DFT results

C₂₆H₂₆I₂N₂S₃ [P1̄, No. 2] by r2SCAN+D3(BJ) -> electron effective mass 1.68 m_e
C₁₈H₁₀Cl₂O₂S₂ [P1̄, No. 2], at 4.5 GPa by r2SCAN+D4 (remark: doubtful: the cell isn't fully relaxed) -> electron effective mass 4.30 m_e
Ba₂SrTi₃O₉ [Cm, No. 8], applied [001]–[100] shear of +4.5% by optB88-vdW -> electron effective mass 0.88 m_e
BaSe [P6₃/mmc, No. 194] by SCAN -> electron effective mass 0.53 m_e
ordered Ba₀.₅Sr₀.₅AgSb [P3̄m1, No. 164] by r2SCAN (remark: doubtful: the gap is so narrow that the bands may be inverted) -> electron effective mass 0.29 m_e
Li₂MgSnTe₄ [I4̄, No. 82] by HSE06 (remark: doubtful) -> electron effective mass 0.46 m_e
MgAl2GeO6 [R3] by PBEsol -> electron effective mass 0.39 m_e
Mg₂Cd₅S₅Se₂ [R3m, No. 160] by r2SCAN -> electron effective mass 0.27 m_e